Computed values

At the HSE06 level, FePdPt2O6 [Cmmm] shows a theoretical least direct gap of 1.92 eV and a theoretical band gap with spin-orbit coupling of 1.73 eV. At the r²SCAN level, BaPd4Ge4 [I4/m] shows a reflectance (450 nm) of 50 %, a reflectance (550 nm) of 59 %, a reflectance (633 nm) of 63 % and a reflectance (650 nm) of 63 %. According to r²SCAN, Sc2TiAl [P4/mmm] has a unscreened plasma energy of free electrons of 3.08 eV, a least unscreened plasma energy over polarisations of 2.85 eV, a lowest plasmon of 14.35 eV, a plasmonic quality −ε1/ε2 at 633 nm of 0.30, a sunlight absorbed by an opaque piece of 43 % and a daylight through a 10 nm film of 30 %. According to r²SCAN, Fe4Ni5Rh2 [P-1] has a volume of 11.8 Å³/atom. According to r²SCAN, YCo2CP [Cmcm] has a states at the Fermi level per eV per atom of its element (Y 4d) of 0.42, a states at the Fermi level per eV per atom of its element (Co 3d) of 0.82, a states at the Fermi level per eV per atom of its element (C 2p) of 0.34 and a states at the Fermi level per eV per atom of its element (P 3p) of 0.18. According to r²SCAN, ScNi5As [P4/mmm] has a mean Bader charge (Sc) of 1.53 e, a mean Bader charge (Ni) of -0.26 e and a mean Bader charge (As) of -0.23 e. According to r²SCAN, CaLaNS [R3m] has an electrons per atom (filled shells, La 5d) of 1.8, a band centre from the valence band top (filled shells, La 5d) of -2.11 eV, an electrons per atom (filled shells, La 4f) of 0.2, a band centre from the valence band top (filled shells, La 4f) of -0.68 eV, an electrons per atom (filled shells, N 2p) of 4.2 and a band centre from the valence band top (filled shells, N 2p) of -0.48 eV. At the r2SCAN+U level, RbBaCrO4 [Pnma] shows a site moments (Cr) of 0.77 μB.